Compound	System	Functional	Remark	Reaction energy (each species adsorbed separately) [eV]
CH2C(O)CHC(CH2)O(ads) → CH2C(O)CHC(CH)O(ads) + H(ads) on Ru(0001) at an O precoverage of 3.9 nm⁻²	periodic surface cell of 1.02 square nanometres	rev-vdW-DF2	not checked against measurements	1.05
surface reaction MoO2Cl2* + Si* ⟶ MoO2Cl* + SiCl* on the Mo(110) slab	-	RPBE//rev-vdW-DF2	this method puts whole depositions too far uphill	0.01